DFT results

| compound | space group | system | theory | result |
|---|---|---|---|---|
| AcI3 (actinium(III) iodide) | Cmcm | (010) surface plane | r2SCAN+rVV10 | ionization potential 6.38 eV |
| Ta5Te4 | I4/m | - | PBEsol | volume 21.0 Å³/atom |
| Ac3GeS2(010) surface | Pmma | - | r2SCAN | surface energy 0.61 J/m2 |
| HfHgO3 | P21/m | - | HSE06 | formation energy -2.17 eV/atom |
| Ga10Se13 | R3 | - | r2SCAN+rVV10 | bulk modulus 29 GPa |
| ordered inverse spinel magnesium gallium oxide(001) surface | P4122 | - | r2SCAN | surface energy 1.38 J/m2 |
| GaAsO4 (gallium(III) arsenate) | P21/c | - | HSE06 | calculated band gap 4.55 eV |
| AlRe5V3W | P4mm | - | r2SCAN | density 15.14 g/cm³; energy above competing phases 37 meV/atom; cohesive energy 6.65 eV/atom; states at Fermi level 0.55 per eV per atom |